Computed values

ordered Na₀.₅Li₀.₅CuSe in P4mm; DFT (PBEsol); bulk modulus 37 GPa
VTi₂CN₂ in P3̄m1; SevenNet-0 (machine-learned potential); bulk modulus 284 GPa
trigonal K₁.₅Na₀.₅SeO₄; DFT (PBEsol); bulk modulus 30 GPa
SiGe5N8 in I-4; PET-MAD-S 1.6 (machine-learned potential); bulk modulus 220 GPa
TiSiC₂ in P6₃mc; PET-OMat-S (machine-learned potential); bulk modulus 173 GPa
Co₃MnLi₂O₈ in R3m; PET-OMat-S (machine-learned potential); bulk modulus 114 GPa
ordered In₀.₅Ga₀.₅Sb in P3m1; DFT (PBE); bulk modulus 40 GPa
Bh PtCo; EAM (force field); bulk modulus 242 GPa